formula, system, functional, remark, ΔQ between the relaxed geometries of charge states +2 and 0 [amu^½ Å]
O vacancy near the interface of monoclinic HfO2(001) on amorphous SiO2, "mixed Hf/Si coordination (1 Hf, 1 Si), 0.6 Å inside a-SiO2 from interface 2", HSE06, one site in one model; not converged with the cell's size; this method missed its lab check; includes rebonding, 14.6